DFT results

- near-interfacial V_O defect containing 2 added H atoms, a-HfO₂ on a-In₃GaZn₂O₈, 2.9 Å into the a-In₃GaZn₂O₈ from interface 1: TASK (remark: one site in one model; shallow levels aren't counted; the passivant doesn't stay bonded at the defect; includes a wider rearrangement of the stack) equilibrium trap charge state with EF at Ev of a-In₃GaZn₂O₈ 4 e, defect charge state with the Fermi level at the conduction band edge of amorphous In₃GaZn₂O₈ 2 e
- a-Al₂O₃/a-In₃GaZn₂O₈ interface with a nearby oxygen vacancy, 6.8 Å from interface 1 in a-In₃GaZn₂O₈, coordinated by 1 Ga, 1 In and 2 Zn: TASK (remark: one site in one model; shallow levels aren't counted; includes a wider rearrangement of the stack; a lower structure may be missing) equilibrium trap charge state with EF at Ev of a-In₃GaZn₂O₈ 2 e, defect charge state with the Fermi level at the conduction band edge of amorphous In₃GaZn₂O₈ 0.00 e